{"compound": "GaY2SbN4", "space_group": "P3m1", "system": "pressure: 3 GPa", "method": "DFT-PBE", "DOS within ~0.2 eV of EF [states/eV per atom]": 0.118}
{"compound": "PbBa3O", "space_group": "Pm-3m", "system": "in the unit cell of Sr3PbO", "method": "DFT-PBEsol", "DOS within ~0.2 eV of EF [states/eV per atom]": 0.227, "VRH shear modulus G [GPa]": 40.47, "isotropic Young's modulus in the Voigt–Reuss–Hill (VRH) scheme [GPa]": 104.6, "elastic stiffness constant C11 [GPa]": 156.5, "elastic stiffness constant C12 [GPa]": 47.88, "elastic stiffness constant C44 [GPa]": 33.18}
{"compound": "ordered Zr0.5Ti0.5Si", "space_group": "Pmn2_1", "method": "DFT-PBEsol", "remark": "doubtful: the average over energy may be far from the value at the Fermi level itself, and can even change the other way", "DOS within ~0.2 eV of EF [states/eV per atom]": 0.291}
{"compound": "Ni2CoMn", "space_group": "Pmmm", "system": "uniaxial strain ε = -0.75% along [010]", "method": "DFT (LDA)", "DOS within ~0.2 eV of EF [states/eV per atom]": 1.420, "⟨vF⟩ [10⁵ m/s]": 1.916, "spin polarization near EF [%]": 0.52, "largest on-site spin moment [Bohr magnetons]": 2.686}
{"compound": "ZnSiN2", "space_group": "P-6m2", "method": "DFT (LDA)", "DOS within ~0.2 eV of EF [states/eV per atom]": 0.269, "⟨vF⟩ [10⁵ m/s]": 5.507}
{"compound": "CsCl-type InPd", "method": "r2SCAN+SOC", "DOS within ~0.2 eV of EF [states/eV per atom]": 0.317, "⟨vF⟩ [10⁵ m/s]": 11.36}
{"compound": "NbVSe4", "space_group": "Cmmm", "system": "-2% isotropic strain within the (001) plane", "method": "MS2", "DOS within ~0.2 eV of EF [states/eV per atom]": 0.558, "spin polarization near EF [%]": 47.86, "largest on-site spin moment [Bohr magnetons]": 1.440}
{"compound": "NiW", "space_group": "Pmm2", "system": "-1.5% biaxial strain in the (001) plane, other dimensions held", "method": "DFT-PBEsol", "DOS within ~0.2 eV of EF [states/eV per atom]": 0.878, "E_strain [meV atom⁻¹]": 12.24, "average in-plane normal stress (+ tensile, − compressive) [GPa]": -10.12}
{"compound": "Ru2O3", "space_group": "R-3c", "method": "DFT-PBE", "DOS within ~0.2 eV of EF [states/eV per atom]": 0.632}
{"compound": "Al4C2Ge", "space_group": "R3m", "system": "pressure: 8 GPa", "method": "DFT (LDA)", "DOS within ~0.2 eV of EF [states/eV per atom]": 0.366}
{"compound": "TiMoGe", "space_group": "P-62m", "method": "DFT-PBEsol", "DOS within ~0.2 eV of EF [states/eV per atom]": 0.875, "VRH shear modulus G [GPa]": 66.34, "isotropic Young's modulus in the Voigt–Reuss–Hill (VRH) scheme [GPa]": 177.9, "elastic stiffness constant C11 [GPa]": 281.7, "elastic stiffness constant C12 [GPa]": 171.2, "elastic stiffness constant C13 [GPa]": 132.9}
{"compound": "In3PSb2", "space_group": "P3m1", "system": "in the unit cell of In3AsSb2", "method": "DFT-PBE", "DOS within ~0.2 eV of EF [states/eV per atom]": 0.055}
{"compound": "La2SiGe", "space_group": "Pmn21", "method": "DFT (LDA)", "DOS within ~0.2 eV of EF [states/eV per atom]": 0.873}
{"compound": "ordered Hf0.4Ti0.6N", "space_group": "R-3m", "method": "PBE+SOC", "DOS within ~0.2 eV of EF [states/eV per atom]": 0.409}
{"compound": "CaAu2ZrSe4", "space_group": "Imm2", "system": "on the lattice of PbAu2ZrSe4", "method": "DFT-PBE", "DOS within ~0.2 eV of EF [states/eV per atom]": 0.146}
{"compound": "TiTaC2", "space_group": "P4/mmm", "method": "DFT (r2SCAN)", "DOS within ~0.2 eV of EF [states/eV per atom]": 0.277, "⟨vF⟩ [10⁵ m/s]": 7.450}